With HSE06//r2SCAN+rVV10, we obtain for 7.5 HF/nm² adsorbed on hydroxylated monoclinic ZrO₂(001) with an initial bridging-OH coverage of 7.5 nm⁻² (A = 1.07 nm² per surface cell) (remark: a rebuilt layer, which a real surface needn't reach) a ΔV_vac relative to the unmodified surface, referenced to the bulk-like potential in the slab interior of -0.17 eV.

With r2SCAN+rVV10, we obtain for a-Si₂N₂O with NH₂, OH and NH at 1.7, 3.4 and 3.4 per nm² respectively, after adsorption of 0.8 HF per nm² (A = 1.18 nm² per surface cell) (remark: a rebuilt layer, which a real surface needn't reach; one patch of a glass that a learned potential made; the starting surface has a lower form) a ΔV_vac relative to the unmodified surface, referenced to the bulk-like potential in the slab interior of 0.12 eV.

Calculations on diamond(111), with one H on each top C atom, after replacing 1.1 H per nm² by Cl (A = 0.88 nm² per surface cell) with r2SCAN+rVV10 (remark: this method missed its lab check on level shifts) yield a ΔV_vac relative to the unmodified surface, referenced to the bulk-like potential in the slab interior of 0.46 eV.

Calculations on initially bare α-quartz SiO2(0001), closed by siloxane bridges, after replacing 7.0 O per nm² by S (A = 1.44 nm² per surface cell) with HSE06//r2SCAN+rVV10 yield a ΔV_vac relative to the unmodified surface, referenced to the bulk-like potential in the slab interior of -0.04 eV.

With r2SCAN+rVV10, we obtain for HBr-dosed m-HfO₂(1̄11), initially clean, at an uptake of 1.5 HBr nm⁻² (A = 1.31 nm² per surface cell) a ΔV_vac relative to the unmodified surface, referenced to the bulk-like potential in the slab interior of 0.24 eV.

Calculations on the initially bare (110) surface of rutile GeO₂ after exchanging 8.4 oxygen atoms per square nanometer for 2 fluorine atoms apiece (A = 1.07 nm² per surface cell) with RPBE//r2SCAN+rVV10 (remark: sensitive to the slab's thickness) yield a ΔV_vac relative to the unmodified surface, referenced to the bulk-like potential in the slab interior of 1.34 eV.

With HSE06//r2SCAN+rVV10, we obtain for β-Si3N4(0001) with 6.0 OH and 6.0 NH per nm², after adsorbing 5.3 HF per nm² (1.50 nm² cell) (remark: a rebuilt layer, which a real surface needn't reach; the starting surface has a lower form) a ΔV_vac relative to the unmodified surface, referenced to the bulk-like potential in the slab interior of -1.09 eV.

Calculations on initially bare GaN(101̄0) after substitution of 2.0 N per nm², each by 3 Br (A = 0.99 nm² per surface cell) with r2SCAN+rVV10 yield a ΔV_vac relative to the unmodified surface, referenced to the bulk-like potential in the slab interior of 1.21 eV.

With r2SCAN+rVV10, we obtain for bare SrO-terminated tetragonal SrTiO₃(001) after adsorption of 7.4 HCl per nm² (A = 1.21 nm² per surface cell) (remark: a rebuilt layer, which a real surface needn't reach) a ΔV_vac relative to the unmodified surface, referenced to the bulk-like potential in the slab interior of 2.91 eV.

With HSE06//r2SCAN+rVV10, we obtain for Br-adsorbed GaAs(110) (θ = 1.5 Br/nm², initially adsorbate-free surface) (A = 1.35 nm² per surface cell) (remark: r2SCAN+rVV10 missed its lab check on level shifts) a ΔV_vac relative to the unmodified surface, referenced to the bulk-like potential in the slab interior of 0.40 eV.

Calculations on S-covered Si(100) at 3.4 S atoms/nm², starting from the clean p(2×2) buckled-dimer surface (A = 1.18 nm² per surface cell) with RPBE//r2SCAN+rVV10 (remark: a rebuilt layer, which a real surface needn't reach; r2SCAN+rVV10 missed its lab check on level shifts) yield a ΔV_vac relative to the unmodified surface, referenced to the bulk-like potential in the slab interior of 0.54 eV.

Calculations on initially bare α-MoO3(010), after adsorbing 7.0 HCl per nm² (1.29 nm² cell) with rev-vdW-DF2//r2SCAN+rVV10 (remark: a rebuilt layer, which a real surface needn't reach; the slab may be too thin) yield a ΔV_vac relative to the unmodified surface, referenced to the bulk-like potential in the slab interior of -0.68 eV.